Computed values

Crystal & System & Theory & Remark & Bader charge of the reacting Cu atom at the transition state [e] & Bader charge of the reacting C atom at the transition state [e] & Bader charge of the reacting H atom at the transition state [e] \\
\hline
bare (111) face of copper & reaction Hf(NEtMe)4 → C12H31HfN4* + H* (by C-H scission; Hf(NEtMe)4 = tetrakis(ethylmethylamido)hafnium) at a full inhibitor layer of acetic acid (bound by AcOH → C2H3O2* + ½ H2; 6.7 per nm²), less one molecule per cell,, lateral cell area: 1.48 nm² & r²SCAN+rVV10 & an unconfirmed saddle; the inhibitors move aside, over an unknown barrier & 0.10 & 0.54 & -0.24 \\